Computed values

Mo1 S2 Se2 Sn1 (P3m1), under biaxial strain of -0.75% in the (0001) plane
functional: r²SCAN+rVV10
volume: 21.4 Å³ per atom

RuIr$_{2}$Ni$_{3}$Si$_{3}$ (ruthenium iridium nickel silicide) (Amm2)
functional: PBE
remark: doubtful: it includes the strain energy of another functional's geometry
formation energy: -0.52 eV per atom

Ag$_{4}$CuNiGe$_{2}$ (silver copper nickel germanide) (Pmm2), at the lattice parameters of Ag$_{4}$CuNiSn$_{2}$
functional: PBE
density of states within about 0.2 eV of the Fermi level: 0.364 states/eV per atom

Ga1 In6 Se1 Te6 (R3m), under biaxial strain of +1% in the (0001) plane
functional: PBEsol
density of states within about 0.4 eV of the Fermi level: 0.408 states/eV per atom
mean in-plane stress, positive in tension: 0.609 GPa

Sr$_{2}$HfZrO$_{6}$ (strontium hafnium zirconium oxide) (P4/mmm)
functional: PBEsol
electron effective mass: 0.48 electron masses

TiNbO$_{4}$ (titanium niobium oxide) (Pmn2$_{1}$), under biaxial strain of -1.2% in the (100) plane
functional: PBEsol
volume: 10.9 Å³ per atom

Sc5InN6 (C2/m), -0.8% biaxial strain in the (001) plane
functional: PBE
longest distance from N to its first shell of neighbours: 2.363 Å
strain normal to the (001) plane: 0.540 %

LaGaO$_{3}$ (lanthanum gallium oxide) (Imma)
functional: MACE-MPA-0+D3(BJ) (machine-learned potential)
formation energy: -2.95 eV per atom

Sc2AlN3 (P4/mmm)
functional: r2SCAN
volume: 10.5 Å³ per atom

TaVO$_{5}$ (tantalum vanadium oxide) (Pm), at the lattice parameters of TaNbO$_{5}$
functional: revTPSS
calculated band gap: 0.54 eV

ordered Si$_{0.5}$Sn$_{0.5}$ (P6$_{3}$mc)
functional: PBEsol
lattice constant a: 4.224 Å
lattice constant c: 6.960 Å
density: 4.534 g/cm³
mean distance to the nearest neighbour: 2.591 Å

Ba$_{2}$ZrHfO$_{6}$ (barium zirconium hafnium oxide) (P4/mmm)
functional: PBE
shear modulus (Hill average): 97.30 GPa
Young's modulus (Hill average): 241.2 GPa
elastic constant C11: 301.6 GPa
elastic constant C12: 80.66 GPa
elastic constant C13: 80.64 GPa

ordered Si$_{0.5}$Ge$_{0.125}$Sn$_{0.375}$ (Cm), under biaxial strain of -3% in the (001) plane
functional: PBEsol
density of states within about 0.2 eV of the Fermi level: 0.189 states/eV per atom
energy relative to the unstrained cell: 14.94 meV/atom
mean in-plane stress, positive in tension: -3.208 GPa

Ga3TeSeS, sheet, +0.75% biaxial strain in its plane
functional: r2SCAN
ionization energy: 5.86 eV

ReNa2Cl6 (R-3), on the lattice of ReAg2Cl6
functional: optB86b-vdW
largest spin moment on one atom: 2.344 μB

Bi3 In1 Se1 Te5 (Cm)
functional: HSE06@PBE
calculated band gap: 0.81 eV

PrPt4In (F-43m), +0.5% biaxial strain in the (001) plane
functional: MACE-MPA-0 (machine-learned potential)
energy relative to the unstrained cell: 0.492 meV/atom
mean in-plane stress, positive in tension: 0.816 GPa

NbTi3O8 (C2/m), +2.4% biaxial strain in the (001) plane, other dimensions held
functional: PBEsol
mean distance to the nearest neighbour: 1.994 Å
shortest distance from Nb to its first shell of neighbours: 2.006 Å
longest distance from Nb to its first shell of neighbours: 2.033 Å

Fe$_{2}$PtNi$_{9}$ intermetallic (P4/mmm), under biaxial strain of +2% in the (001) plane
functional: MACE-MPA-0 (machine-learned potential)
volume: 11.7 Å³ per atom

zinc-blende CdS (F-43m)
functional: r2SCAN
shear modulus (Hill average): 17.06 GPa
Young's modulus (Hill average): 46.85 GPa
elastic constant C11: 73.65 GPa
elastic constant C12: 55.34 GPa
elastic constant C44: 25.86 GPa
experimental value: CdS (P63mc): Young's modulus = 45 GPa; CdS (hexagonal, P63mc): shear modulus = 15 GPa (polycrystal, 293 K)

MnFe$_{2}$Pd$_{4}$Ni$_{5}$ intermetallic (P4mm), under biaxial strain of -2.4% in the (110) plane
functional: PET-OMat-S (machine-learned potential)
volume: 12.3 Å³ per atom

Al3 B2 Ga1 N6 (P1), at the lattice parameters of Al$_{3}$InB$_{2}$N$_{6}$
functional: PBEsol
mean distance to the nearest neighbour: 1.725 Å
mean distance from the Ga site to its 4 nearest neighbours: 1.978 Å

Br1 Cl2 Na3 (I4/mmm), under biaxial strain of +3% in the (110) plane
functional: PBEsol
calculated smallest direct gap: 4.390 eV

Fe$_{2}$AlB$_{2}$ (iron aluminum boride) (Cmmm), under biaxial strain of +0.5% in the (100) plane
functional: PBE
longest distance from Al to its first shell of neighbours: 2.285 Å
strain normal to the (100) plane: -0.306 %

AgCu$_{2}$Sn intermetallic (F$\bar{4}$3m), at 4 gigapascals
functional: PET-OMat-S (machine-learned potential)
volume: 15.8 Å³ per atom

Au$_{2}$ScGaO$_{4}$ (gold scandium gallium oxide) (P$\bar{3}$m1)
functional: PBE
volume: 13.3 Å³ per atom

LiC (lithium carbide) (Immm), under biaxial strain of -0.75% in the (100) plane
functional: PBE
electron effective mass: 0.60 electron masses

AuScBr4 (C2/m)
functional: PBE+D3(BJ)
mean distance from the Sc site to its 6 nearest neighbours: 2.673 Å

CaAu$_{5}$ intermetallic (P6/mmm)
functional: PBEsol
formation energy: -0.40 eV per atom

ordered In$_{0.4}$Ga$_{0.6}$N (C2)
functional: GFN1-xTB (tight binding)
bulk modulus: 91 GPa

MgCdSn2O4 (Pm), on the lattice of MgCdZn2O4
functional: PBEsol
density of states within about 0.2 eV of the Fermi level: 0.202 states/eV per atom

Al1 Ga3 N2 Sb2 (Cm)
functional: r²SCAN+rVV10
density of states within about 0.2 eV of the Fermi level: 0.190 states/eV per atom